monoclinic C19H15N3OS (P2_1, #4) by r2SCAN+rVV10 shifted to the HSE06 gap → refractive index along the b axis at 589 nm 1.81, refractive index at 589 nm in a direction 43° from the a axis 1.85, refractive index (589 nm, 21° from c) 2.15
monoclinic Pr3Si2S8Cl (C2/c, #15) by DFT-r2SCAN → energy offset between the first and second valence bands 0.00 eV
tetragonal InMg2Ba (P4/nmm, #129) by DFT-r2SCAN → plasma frequency 3.22 eV, Fermi-surface rms average of v_F 4.80 ×10⁵ m/s, product of resistivity and mean free path 24.4 ×10⁻¹⁶ Ω m², plasma frequency along the direction where it is lowest 2.11 eV, max. plasma freq. 3.65 eV, resistivity–mean free path product along the best axis 19.2 ×10⁻¹⁶ Ω m²
rhombohedral ZnRhNi2Sc4 (R-3m, #166) by DFT-r2SCAN → reflectivity for light of wavelength 450 nm 36 %, reflectivity for light of wavelength 550 nm 37 %, reflectivity for light of wavelength 633 nm 43 %, reflectivity for light of wavelength 650 nm 45 %